Simulation summary

At the HSE03 level, a film, in (001) orientation, of scandium nitride (≈14 Å thick, Sc → In substitution at the outermost Sc sites) (remark: doubtful: the step to a band edge, which was taken from another method's bands, may not hold here) shows an EA of 3.4 eV.
According to EAM (force field), the CuNi3Pt2(001) surface in P2/m (film thickness 6.2 Å) has a surface energy γ of 2.6 J m⁻².